Simulation summary

| formula | space group | case | functional | remark | surface energy [J/m2] | expt. |
|---|---|---|---|---|---|---|
| tetragonal CaLaAlO4(100) | I4mm | film 3.7 angstroms in thickness | vdW-DF-C09 | doubtful: it includes the strain energy of another functional's geometry | 1.49 | - |
| V3B2 | P4/mbm | (100) surface, 5.7 Å film | LDA | doubtful: it includes the strain energy of another functional's geometry | 4.48 | - |
| ZrO2 | P42/nmc | (100) surface, 14.3 Å film | MACE-MPA-0 (machine-learned potential) | - | 0.80 | ZrO2 (tetragonal, P42/nmc): mean surface energy = 0.9 J/m² (powder, nanostructure, surface enthalpy, nanocrystalline, area from XRD crystallite size, oxide melt solution calorimetry) |
| trigonal Nb2CN(10-10) | P-3m1 | film 7.8 angstroms in thickness | LDA (VWN) | doubtful: it includes the strain energy of another functional's geometry | 2.83 | - |
| TaNSe | P21/c | (001) surface, 8.4 Å film | r2SCAN+rVV10 | doubtful: it includes the strain energy of another functional's geometry | 1.34 | - |
| ε-FeSi | P213 | (001) surface, 8.8 Å film | PET-OMat-S+D3(BJ) (machine-learned potential) | - | 3.03 | - |
| hcp La(10-10) | - | film 15.9 angstroms in thickness | PBE | doubtful: it includes the strain energy of another functional's geometry | 0.74 | - |
| wurtzite ZnO(10-10) | - | film 5.7 angstroms in thickness | PET-MAD-S 1.6 (machine-learned potential) | - | 1.03 | - |